Calculations on Ba2BiSbO6 [R-3] with SCAN+rVV10 yield a calculated smallest valence-to-conduction band gap at the same k-point of 3.199 eV. With LDA+U, we obtain for WZnO4 [I41/a] a calculated smallest valence-to-conduction band gap at the same k-point of 2.449 eV.